Crystal	Symmetry	Method	Result
monoclinic calcium metatantalate	No. 12	r2SCAN meta-GGA	bulk modulus divided by modulus of rigidity 1.91; P-wave velocity V_P 5.24 km/s; sound velocity v_T (shear mode) 2.91 km/s; v_m 3.24 km/s; Debye temperature (Θ_D) 403 K; minimum phonon thermal conductivity 1.1 W/mK
orthorhombic (NH4)2Mg3(SO4)3(OH)2·2H2O	No. 36	r2SCAN+rVV10 shifted to the HSE06 gap	n_∞ 1.56; optical dielectric constant 2.44; refractive index at 589 nm 1.57; birefringence in the long-wavelength limit 0.006; birefringence at 589 nm 0.006; V_d 89
tetragonal double perovskite Sr2CdWO6	I4/m	r2SCAN + spin-orbit coupling	spin-splitting energy ΔE (VB) 0.00 meV; linear spin-splitting coefficient for holes 0.00 eV Å; energy separation of the spin-split conduction bands 0.00 meV; conduction-band spin-splitting coefficient α 0.00 eV Å
MnTiS4	P2/m	r2SCAN+rVV10	Mn–S nearest-neighbor distance 2.35 Å; Ti–S nearest-neighbor distance 2.41 Å
cubic Bi1 Mn6 O12 P1	No. 216	r2SCAN+U	N(E_F) including spin-orbit coupling 0.24 per eV per atom
LaPd9Bi2	P4/mmm	r2SCAN meta-GGA	N(E_F) including spin-orbit coupling 0.46 per eV per atom
hexagonal Ag2 Al3 Eu1	No. 191	r2SCAN meta-GGA	imaginary part of the interband dielectric function at 3 eV 14; imaginary part of the interband dielectric function at 5 eV 5.4
monoclinic Au1 B1 S2	No. 15	r2SCAN+rVV10	theoretical minimum vertical gap between the valence and conduction bands 1.96 eV; bandgap calculated with spin–orbit coupling (SOC) 1.51 eV
cubic In2 O7 Sn2	No. 227	r2SCAN meta-GGA	⟨q_Bader⟩(In) 2.00 e; ⟨q_Bader⟩(Sn) 2.57 e; ⟨q_Bader⟩(O) -1.31 e
Ca7Mg	I4/mmm	r2SCAN meta-GGA	principal component of the electric field gradient at the magnesium site 0.10 ×10²¹ V/m²; magnesium electric field gradient (EFG) asymmetry parameter 0.00; modulus of the magnesium nuclear quadrupole coupling e²Qq/h 0.498 MHz; maximum magnesium nuclear quadrupole resonance (NQR) frequency 0.150 MHz
MnZn5	Cmmm	r2SCAN meta-GGA	volume scaling exponent of the magnetic moment 0.80; bulk modulus under hydrostatic loading 92.1 GPa
Tl2MnSiSe4	I-42m	r2SCAN+rVV10	principal component of the electric field gradient at the thallium site -6.29 ×10²¹ V/m²; thallium electric field gradient (EFG) asymmetry parameter 0.46; principal component of the electric field gradient at the manganese site -3.30 ×10²¹ V/m²; manganese electric field gradient (EFG) asymmetry parameter 0.00; modulus of the manganese nuclear quadrupole coupling e²Qq/h 26.4 MHz; maximum manganese nuclear quadrupole resonance (NQR) frequency 7.91 MHz